Computed values

Task: estimate the optB88-vdW result for the (100) surface of CoPdGe in P4/nmm (3.6 Å film).
Answer: density of states within about 0.2 eV of the Fermi energy 1.034 states/eV per atom, spin polarization around the Fermi energy -62.20 % and largest local spin magnetic moment μ_spin 1.354 Bohr magnetons

Task: estimate the MACE-MPA-0 (machine-learned potential) result for Al3 As2 Ga1 In1 P3 in Pm.
Answer: polycrystalline shear modulus in the Voigt-Reuss-Hill approximation 37.26 GPa, E_VRH 97.12 GPa, highest zone-center phonon frequency of the computed cell 428.6 1/cm, energy of mixing ΔE_mix (reference states: In4GaP3As2 and Al4GaP3As2, both in space group R3m) 10.57 meV per atom, Voigt-Reuss-Hill Poisson ratio ν_VRH 0.303 and empirically estimated Vickers hardness 5.627 GPa

Q: What does DFT-PBEsol give for In4 N1 P3 (11-20) in R3m (8.1 Å film)?
A: The EA is 4.37 eV.

Task: estimate the DFT-r2SCAN result for CsCl-type TiRu (110) (10.8 Å film).
Answer: density of states within about 0.2 eV of the Fermi energy 0.617 states/eV per atom